DFT results

formula  symmetry  theory  4d-projected electron count per Pd site in the occupied bands  occupied Pd 4d band centre relative to EF [eV]  4d-projected electron count per Rh site in the occupied bands  occupied Rh 4d band centre relative to EF [eV]  2p-projected electron count per O site in the occupied bands  occupied O 2p band centre relative to EF [eV]
MgPdRh₂O₆  #65  r²SCAN  8.4  -2.84  7.0  -3.03  4.9  -4.12